Simulation summary

Calculations on TbPtP (F-43m) with DFT (PBEsol) (remark: without LO-TO splitting) yield a highest phonon wavenumber at q = 0 (without LO–TO splitting) of 195 cm-1.
With EAM (force field), we obtain for Pd2Fe7 (P-3m1, no. 164) (remark: without LO-TO splitting) a highest phonon wavenumber at q = 0 (without LO–TO splitting) of 270 cm-1.
With PET-OMat-S (machine-learned potential), we obtain for Sn4CdSe5 (I4/mmm, no. 139) (remark: without LO-TO splitting) a highest phonon wavenumber at q = 0 (without LO–TO splitting) of 152 cm-1.
With PET-OMat-S (machine-learned potential), we obtain for ThLi2As2 (P-3m1, no. 164) (remark: without LO-TO splitting) a highest phonon wavenumber at q = 0 (without LO–TO splitting) of 340 cm-1.
Calculations on TiMo2Hf2O10 (R3m, no. 160) with CHGNet 0.3.0 (machine-learned potential) (remark: without LO-TO splitting) yield a highest phonon wavenumber at q = 0 (without LO–TO splitting) of 596 cm-1.
With DFT-LDA, we obtain for RhTlCs2Cl6 (Fm-3m, no. 225) (remark: without LO-TO splitting) a highest phonon wavenumber at q = 0 (without LO–TO splitting) of 320 cm-1.
Calculations on ordered Ge0.2Sn0.8S0.4Te0.6 (I4/mmm, no. 139) with PET-MAD-S 1.6 (machine-learned potential) (remark: without LO-TO splitting) yield a highest phonon wavenumber at q = 0 (without LO–TO splitting) of 165 cm-1.
With PET-OMat-S (machine-learned potential), we obtain for Ru2Mo2Si3Ge (P4mm) (remark: without LO-TO splitting) a highest phonon wavenumber at q = 0 (without LO–TO splitting) of 408 cm-1.
Calculations on Pt5Co6Ir (Cmmm, no. 65) with DFT (PBEsol) (remark: without LO-TO splitting) yield a highest phonon wavenumber at q = 0 (without LO–TO splitting) of 271 cm-1.
Calculations on Ti2VAu (P4/mmm) with HSE06 hybrid DFT (remark: without LO-TO splitting) yield a highest phonon wavenumber at q = 0 (without LO–TO splitting) of 289 cm-1.
With DFT (PBEsol), we obtain for PbBeNa2P2 (P3m1, no. 156) (remark: without LO-TO splitting) a highest phonon wavenumber at q = 0 (without LO–TO splitting) of 565 cm-1.
With HSEsol, we obtain for Pd2NiSn (P4/mmm) (remark: without LO-TO splitting) a highest phonon wavenumber at q = 0 (without LO–TO splitting) of 228 cm-1.
Calculations on Zr5Ir4Co (P4/mmm) with SevenNet-l3i5 (machine-learned potential) (remark: without LO-TO splitting) yield a highest phonon wavenumber at q = 0 (without LO–TO splitting) of 205 cm-1.
Calculations on CdCu7 (Fm-3m, no. 225) with PET-OMAD-S (machine-learned potential) (remark: without LO-TO splitting) yield a highest phonon wavenumber at q = 0 (without LO–TO splitting) of 262 cm-1.
Calculations on V2Nb2Ti3N7 (R3m, no. 160) with PET-MAD-S 1.6 (machine-learned potential) (remark: without LO-TO splitting) yield a highest phonon wavenumber at q = 0 (without LO–TO splitting) of 616 cm-1.
With PET-OMat-S (machine-learned potential), we obtain for CrMnSb2O8 (Cmmm) (remark: without LO-TO splitting) a highest phonon wavenumber at q = 0 (without LO–TO splitting) of 715 cm-1.
With DFT-LDA, we obtain for hexagonal tripotassium bismuthide (P6_3/mmc, no. 194) (at a pressure of 1 GPa) (remark: without LO-TO splitting) a highest phonon wavenumber at q = 0 (without LO–TO splitting) of 147 cm-1.
Calculations on ordered GeS0.4Se0.2Te0.4 (R-3m, no. 166) with PET-MAD-S 1.6 (machine-learned potential) (remark: without LO-TO splitting) yield a highest phonon wavenumber at q = 0 (without LO–TO splitting) of 229 cm-1.
Calculations on manganese hexafluorozirconate (R-3, no. 148) with PBEsol+U (remark: doubtful: it relaxed to a cell whose proportions differ from the given one's by over 8%; without LO-TO splitting) yield a highest phonon wavenumber at q = 0 (without LO–TO splitting) of 608 cm-1.
With PET-OMat-S (machine-learned potential), we obtain for NiFeNd2O6 (P4/mmm, no. 123) (remark: without LO-TO splitting) a highest phonon wavenumber at q = 0 (without LO–TO splitting) of 665 cm-1.
With PET-MAD-S 1.6 (machine-learned potential), we obtain for ScAgGe2 (P4/nmm) (remark: without LO-TO splitting) a highest phonon wavenumber at q = 0 (without LO–TO splitting) of 235 cm-1.
With AM05, we obtain for ordered Cs0.5Rb0.5BaP (P-4m2, no. 115) (remark: without LO-TO splitting) a highest phonon wavenumber at q = 0 (without LO–TO splitting) of 202 cm-1.
With DFT (PBEsol), we obtain for Co7Zr (P-6m2, no. 187) (remark: without LO-TO splitting) a highest phonon wavenumber at q = 0 (without LO–TO splitting) of 293 cm-1.
With DFT (PBEsol), we obtain for Al3Ag3Co2 (P4/mmm, no. 123) (remark: without LO-TO splitting) a highest phonon wavenumber at q = 0 (without LO–TO splitting) of 316 cm-1.
Calculations on Al2In4Sb3As3 (P-4m2, no. 115) with DFT (PBEsol) (remark: without LO-TO splitting) yield a highest phonon wavenumber at q = 0 (without LO–TO splitting) of 325 cm-1.
With MACE-MPA-0 (machine-learned potential), we obtain for Ni2Pt3Co2 (R3m, no. 160) (remark: without LO-TO splitting) a highest phonon wavenumber at q = 0 (without LO–TO splitting) of 241 cm-1.
With PET-OMAD-S (machine-learned potential), we obtain for Ti3Pb (I4/mmm) (remark: without LO-TO splitting) a highest phonon wavenumber at q = 0 (without LO–TO splitting) of 250 cm-1.
Calculations on ordered In0.75Al0.25Sb0.375As0.625 (R3m, no. 160) with PET-OMat-S (machine-learned potential) (remark: without LO-TO splitting) yield a highest phonon wavenumber at q = 0 (without LO–TO splitting) of 343 cm-1.
With r2SCAN meta-GGA, we obtain for Hg3Mg3SSe5 (P3m1) (remark: without LO-TO splitting) a highest phonon wavenumber at q = 0 (without LO–TO splitting) of 313 cm-1.
With r2SCAN meta-GGA, we obtain for a nanosheet of B2NSb (isotropic in-plane strain of +0.75%) (remark: without LO-TO splitting) a highest phonon wavenumber at q = 0 (without LO–TO splitting) of 1112 cm-1.
With MACE-MPA-0 (machine-learned potential), we obtain for Al2Ir2FeMnTa2 (P-4m2, no. 115) (remark: without LO-TO splitting) a highest phonon wavenumber at q = 0 (without LO–TO splitting) of 321 cm-1.
Calculations on Na2CsAs (R-3m, no. 166) with DFT (PBEsol) (remark: without LO-TO splitting) yield a highest phonon wavenumber at q = 0 (without LO–TO splitting) of 197 cm-1.